Computed values

## non-crystalline SiO2 carrying 4.1 Si-CH3 terminations per nm² of surface, C atom (in a molecule with no bond to the surface; bonded to 3 H and C; 1.5 Å above the adsorbate-free surface's top heavy atom) of intact adsorbed (3-aminopropyl)triethoxysilane, coverage 0.69 per nm²
r2SCAN ΔSCF on r2SCAN+rVV10 geometries results
remark: not checked against measurements; one small patch, and a learned potential made the glass
core-level C 1s binding-energy shift (relative to C bonded to 3 H and C in gaseous APTES): -0.71 eV
initial-state part of the C 1s shift (relative to C bonded to 3 H and C in gaseous APTES): -0.08 eV